First-principles data

| Compound | Symmetry | Method | Result |
|---|---|---|---|
| LaRh₂Al₃ | #63 | r²SCAN | spin polarisation of the current, negative for the minority spin 0.00 %; lowest plasma frequency of any direction 3.59 eV; highest plasma frequency of any direction 3.99 eV; resistivity times mean free path 17.3 10⁻¹⁶ Ω m²; resistivity times mean free path, along the best axis 15.6 10⁻¹⁶ Ω m²; resistivity times mean free path, along the worst axis 19.8 10⁻¹⁶ Ω m² |
| Sr₂CoMnSi₂O₁₀ | #14 | r²SCAN | bulk modulus 135 GPa |
| SrIn₂Se₂ | #166 | HSE06 | calculated least direct gap 1.17 eV; calculated band gap with spin-orbit coupling 1.00 eV |
| KMg₂Be₅P₅ | #194 | r²SCAN+rVV10 | bulk modulus 66 GPa |